DFT results

With HSE, we obtain for an O atom (bonded to 1 Al at 1.81 Å and 3 Zn at 2.01 to 2.11 Å; 0.5 Å into the ZnO from the interface) in a stack of a-Al₂O₃ on ZnO(112̄0) (remark: one small model of the interface) a q_O (IAO, ground state) of -1.21 e.

Calculations on an O atom (bonded to 3 Hf at 2.02 to 2.52 Å; 1.5 Å into the amorphous HfO2 from the interface) in a stack of HfO₂ on gallium-terminated (001) GaAs with HSE (remark: one small model of the interface) yield a q_O (IAO, ground state) of -0.81 e.

Calculations on an O atom (bonded to 2 Si at 1.70 to 1.71 Å and 1 Hf at 2.33 Å; 1.4 Å into the amorphous SiO2 from the interface) in a stack of amorphous HfO₂/amorphous SiO₂ heterostructure with HSE (remark: one small model of the interface) yield a q_O (IAO, ground state) of -0.88 e.

With HSE, we obtain for an O atom (bonded to 2 Si at 1.60 to 1.68 Å with an angle of 154°; 2.5 Å from the defect's centre; 0.3 Å into the amorphous SiO2 from the interface) at a regular Si-Si bond with added F (charge -1; 1.2 Å into the Si from the interface) in a stack of nitrided SiO2 on Si(001) (remark: one small model of the interface; atoms move off their sites) a q_O (IAO, ground state) of -0.90 e.

Calculations on an O atom (bonded to 2 Zn at 1.94 to 2.00 Å and 2 In at 2.21 to 2.25 Å; 1.4 Å into the amorphous InGaZn4O7 from the interface) in a stack of amorphous Al₂O₃/amorphous InGaZn₄O₇ heterostructure with HSE (remark: one small model of the interface) yield a q_O (IAO, ground state) of -1.11 e.

With HSE, we obtain for an O atom (bonded to 4 Zr at 2.18 to 2.27 Å; 2.0 Å into the amorphous ZrO2 from the interface) in a stack of amorphous ZrO₂/amorphous SiO₂ heterostructure (remark: one small model of the interface) a q_O (IAO, ground state) of -0.84 e.

With HSE, we obtain for an O atom (bonded to 2 Al at 1.77 to 1.83 Å and 1 Zr at 2.15 Å; 0.1 Å into the amorphous Al2O3 from the interface) in a stack of amorphous ZrO₂/amorphous Al₂O₃ heterostructure (remark: one small model of the interface) a q_O (IAO, ground state) of -0.89 e.

With HSE, we obtain for an O atom (bonded to 2 Ga at 1.86 to 1.98 Å and 1 In at 2.22 Å; 2.5 Å from the defect's centre; 2.4 Å into the amorphous InGa3Zn2O8 from the interface) at an O vacancy (charge +2; 2.5 Å into the amorphous InGa3Zn2O8 from the interface) in a stack of amorphous HfO₂/amorphous InGa₃Zn₂O₈ heterostructure (remark: one small model of the interface; includes a wider rearrangement of the stack) a q_O (IAO, ground state) of -0.84 e.